First-principles data

| Compound | Case | Functional | Remark | Result |
|---|---|---|---|---|
| clean GaAs(110) | reaction Si2H6(g) → SiH3* + SiH3* (dissociative adsorption; SiH3 goes to the Ga atom and SiH3 to the As atom) at two bonded surface atoms (bare Ga and bare As), 1.35 nm² cell | rev-vdW-DF2//r²SCAN+rVV10 | r2SCAN+rVV10 missed its lab check on barriers | activation barrier (from the adsorbed state) 1.26 eV; transition-state energy (relative to the separated reactants) 0.88 eV; reverse barrier 1.75 eV; overall barrier (largest rise from any state to a later one) 1.26 eV |
| SiO2(101) (α-cristobalite) with 4.9 F nm⁻² | ligand transfer F* + SnCl4 → Cl* + SnFCl3, which hands Cl to a top Si atom (originally bonded to 3 O and 1 F), surface unit cell of 1.63 nm² | rev-vdW-DF2//r²SCAN+rVV10 | r2SCAN+rVV10 missed its lab check on barriers | activation barrier (from the adsorbed state) 1.54 eV; transition-state energy (relative to the separated reactants) 1.24 eV; reverse barrier (from the adsorbed products) 0.75 eV; overall barrier (largest rise from any state to a later one, desorption included) 1.54 eV |
| β-Si3N4(0001) with 6.0 NH2 and 6.0 NH per nm² | reaction N-SiH(NMe2)2* + N → N-SiH(NMe2)(NMeCH2)* + NH (hydrogen abstraction by a radical; following N-H* + SiH(NMe2)3 → N-SiH(NMe2)2* + HNMe2; the grafted Si is bonded to one NH of the surface), 1.50 nm² cell | rev-vdW-DF2//r²SCAN+rVV10 | not checked against measurements | activation barrier (from the adsorbed state) 0.41 eV; transition-state energy (relative to the separated reactants) 0.15 eV; reverse barrier (from the adsorbed products) 0.20 eV; overall barrier (largest rise from any state to a later one, desorption included) 0.59 eV |
| Ge(100)-(2×1), with one F on each dimer atom | etch step (*Ge)2(*GeF)GeF + HCl(g) → (*Ge)2GeClF + *GeHF (HCl breaking the Ge-Ge dimer bond), 1.28 nm² cell | HSE06-D3(BJ)//r²SCAN+rVV10 with a ωB97M-V cluster correction | r2SCAN+rVV10 missed its lab check on barriers | activation barrier (from the adsorbed state) 1.26 eV; transition-state energy (relative to the separated reactants) 0.96 eV; reverse barrier 2.02 eV; overall barrier (largest rise from any state to a later one) 1.26 eV |
| (2×1) Si(100) with one chlorine atom chemisorbed on each atom of the surface dimers | etch step Cl2(g) → Cl (held as an anion, near the surface but with no covalent bond to it) + Cl (on the site's own Si and its neighbour Si), with the surface's Si-Si parted (the first reaction of Cl2 near the Si-Ge back bond of (*Ge)(*Si)(*SiCl)SiCl; Ge in place of one of the site's Si neighbours), 1.18 nm² supercell | RPBE//r²SCAN+rVV10 | r2SCAN+rVV10 missed its lab check on barriers; another bond may react more easily | activation barrier (from the adsorbed state) 1.17 eV; transition-state energy (relative to the separated reactants) 1.29 eV; reverse barrier 0.46 eV; overall barrier (largest rise from any state to a later one) 1.29 eV |
| otherwise H-passivated C(111) diamond surface | reaction NH3(g) → NH2* + H* (dissociative adsorption) at two neighbouring top atoms (bare C and bare C), surface cell area 0.88 nm² | r²SCAN+rVV10 | this method missed its lab check on barriers; a spin crossing wasn't calculated; its electronic state is in doubt | activation barrier (from the adsorbed state) 0.55 eV; reverse barrier 3.47 eV |
| Si0.5Ge0.5(100)-(2×1), with one Cl on each dimer atom | etch step H(g) → H (on its neighbour Si), with the surface's Si-Si parted (the first reaction of H• near the Si-Si back bond of (*Ge)(*GeCl)(*Si)SiCl), 1.22 nm² cell | rev-vdW-DF2//r²SCAN+rVV10 | r2SCAN+rVV10 missed its lab check on barriers; a lower path may exist; another bond may react more easily; one random arrangement of the alloy; semilocal DFT tends to lower or remove radicals' barriers; the saddle may be that of another motion | activation barrier (from the adsorbed state) 0.03 eV; transition-state energy (relative to the separated reactants) -0.04 eV; reverse barrier 1.08 eV; overall barrier (largest rise from any state to a later one) 0.03 eV |